Q: What does DFT-LDA give for ordered In1.5Al0.5O3 (R3, rhombohedral) (under biaxial strain of +1% in the (10-10) plane) (remark: doubtful)?
A: The direction-averaged hole mass mh (harmonic mean) is 2.342 m_e.

Task: estimate the DFT (PBEsol) result for Ba1 Fe2 O6 Zr1 (R3, rhombohedral).
Answer: cell volume per atom 12.0 Å^3/atom

Task: estimate the DFT (PBEsol) result for As3 Ga2 In4 Sb3 (C2, monoclinic) (uniaxial strain ε = +1.2% along [001]).
Answer: energy relative to the unstrained structure 0.614 meV/atom and applied uniaxial stress (σ > 0 for tension) 0.585 GPa

Task: estimate the r2SCAN meta-GGA result for ordered In0.5Ga0.5As (P3m1, trigonal).
Answer: formation enthalpy -0.39 eV atom⁻¹

Task: estimate the PBE+D3(BJ) result for WMoS3Se (P3m1) (+1% biaxial strain in the (0001) plane) (remark: without LO-TO splitting).
Answer: highest Γ-point phonon frequency 439 cm^-1

Q: What does revPBE give for ordered CaHf0.5Zr0.5O3 (P4/mmm, tetragonal) (remark: doubtful)?
A: The direction-averaged hole mass mh (harmonic mean) is 1.308 m_e.

Task: estimate the DFT (PBE) result for HfTi (R-3m).
Answer: cell volume per atom 20.1 Å^3/atom

Q: What does GLLB-SC give for Mg3Cd4HgS8 (Pm)?
A: The electron effective mass is 0.23 m_e.

Q: What does DFT (PBE) give for InGaAl2S6 (Cm)?
A: The electron effective mass is 0.18 m_e.

Q: What does WC give for orthorhombic platinum silicide ((001) in-plane biaxial strain of +2%, no out-of-plane cell relaxation)?
A: The DOS near EF (about ±0.2 eV) is 0.238 states/eV per atom.

Task: estimate the DFT (PBEsol) result for MgCdZnO3 (P3m1) (-2% biaxial strain in the (0001) plane).
Answer: direction-averaged hole mass mh (harmonic mean) 1.026 m_e, energy relative to the unstrained structure 8.264 meV/atom and average in-plane stress (tensile positive) -6.122 GPa

Task: estimate the DFT (PBEsol) result for In1 Pt1 Zn1 (Imma, orthorhombic) (uniaxial strain ε = -2.4% along [001]).
Answer: first-shell Pt bond distance (max.) 3.113 angstrom and mean lateral strain ε_lat 1.183 %

In the lab, AlPO4 (P3221) shows a = 4.942 Å (berlinite, 298 K, X-ray diffraction) and a density of 2.56 g/cm³ (trigonal, single crystal, 298 K).
Task: estimate the DFT (PBEsol) result for berlinite (aluminum phosphate) (P3221, trigonal).
Answer: unit cell dimension a 4.987 angstrom, unit-cell parameter c 11.03 angstrom, D_calc 2.557 g/cm3 and average nearest-neighbor distance 1.570 angstrom

Q: What does RPBE+D3+SOC give for a 2D form of S1 Se1 Sn1 (remark: doubtful)?
A: The electron affinity χ is 5.16 eV.

Task: estimate the HSE06 hybrid DFT result for Bi1 Fe2 O6 Ti1 (R3, rhombohedral).
Answer: net magnetization 0.10 μB/atom

Task: estimate the HSEsol result for NbOCl3 (niobium oxytrichloride) (P42/mnm, tetragonal) (at 1.5 gigapascals).
Answer: calculated smallest direct gap 3.628 eV

Task: estimate the DFT (PBEsol) result for Ti2InN (P63/mmc) (-2.25% uniaxial strain along [11-20]).
Answer: cell volume per atom 13.9 Å^3/atom

Q: What does PBE+U give for Ba1 O16 V6 (Amm2, orthorhombic)?
A: The unit cell dimension a is 3.651 angstrom, the b lattice parameter is 10.05 angstrom and the unit-cell parameter c is 14.92 angstrom.

Task: estimate the PBEsol+SOC result for Cl6 Pb1 Si1 (P312, trigonal) (remark: doubtful).
Answer: direction-averaged hole mass mh (harmonic mean) 2.634 m_e

Q: What does r2SCAN meta-GGA give for Al2 Ga1 Si1 Sr1 (P-3m1, trigonal) (uniaxial strain ε = +2% along [1-100])?
A: The mean lateral strain ε_lat is -0.612 %.

Q: What does DFT (PBEsol) give for GaInAsSb (C2/m) (at 2 GPa)?
A: The first-shell Ga bond distance (max.) is 3.058 angstrom and the dilatation ΔV/V is -2.830 %.

Task: estimate the r2SCAN meta-GGA result for Fe3 N1 V1 (P4/mmm, tetragonal) ((110) in-plane biaxial strain of -1.5%, no out-of-plane cell relaxation) (remark: doubtful).
Answer: DOS near EF (about ±0.2 eV) 0.912 states/eV per atom, DOS spin polarization near EF -51.83 % and maximum local spin moment 2.719 μB

Task: estimate the DFT (PBE) result for Pb6 S5 Se1 (C2/m, monoclinic) (under biaxial strain of -0.75% in the (010) plane).
Answer: unit cell dimension a 7.346 angstrom, b lattice parameter 12.90 angstrom, unit-cell parameter c 7.347 angstrom, D_calc 7.503 g/cm3, average nearest-neighbor distance 2.984 angstrom and shortest bond length from S to its first coordination sphere 2.943 angstrom

Task: estimate the PET-OMat-S (machine-learned potential) result for ordered Zr0.5Ti0.5S2 (I-4m2, tetragonal) (under biaxial strain of +1% in the (110) plane).
Answer: cell volume per atom 22.9 Å^3/atom

Q: What does DFT-LDA give for a sheet of FePTe3 (+1% uniaxial strain in its plane, at right angles to a shortest lattice vector) (remark: doubtful: the gap is so narrow that the bands may be crossed or inverted)?
A: The calculated bandgap energy is 0.04 eV.

Task: estimate the HSE06 hybrid DFT result for ordered WS0.5Se1.5 (P-3m1, trigonal).
Answer: calculated smallest direct gap 1.415 eV

Q: What does PET-OMAD-S (machine-learned potential) give for Se1 Sn6 Te5 (P2/m, monoclinic)?
A: The bulk modulus is 47 GPa.

Task: estimate the DFT (PBE) result for HfZrSiGe (Pmma) (on the lattice of HfTiSiGe).
Answer: DOS near EF (about ±0.4 eV) 0.448 states/eV per atom

Q: What does PBE+SOC give for ordered Sn0.375Si0.125Ge0.5 (Amm2, orthorhombic) (ε = +1.6% along [001], all other strain components zero)?
A: The DOS near EF (about ±0.2 eV) is 0.097 states/eV per atom.

Q: What does r2SCAN meta-GGA give for Al3 As1 Sb2 (P3m1, trigonal) (under biaxial strain of +3% in the (11-20) plane) (remark: doubtful: it includes the strain energy of another functional's geometry)?
A: The energy relative to the unstrained structure is 30.32 meV/atom.

Task: estimate the DFT (PBEsol) result for LiAlS2 (P3m1) (+3% biaxial strain in the (0001) plane, other dimensions held).
Answer: softest optical mode frequency at q = 0 (negative if unstable) 91.83 cm^-1

Task: estimate the EAM (force field) result for hcp ruthenium (under biaxial strain of +1.5% in the (10-10) plane).
Answer: energy relative to the unstrained structure 5.175 meV/atom and average in-plane stress (tensile positive) 3.874 GPa